Calculated properties

YAgO3 in #185 by DFT-PBE -> length of lattice vector a 6.486 angstrom, unit-cell parameter c 11.56 angstrom, ρ 5.788 g/cm3, average nearest-neighbor distance ⟨dNN⟩ 2.106 angstrom, shortest bond length from Y to its first coordination sphere 2.306 angstrom, maximum first-shell bond length around yttrium 2.395 angstrom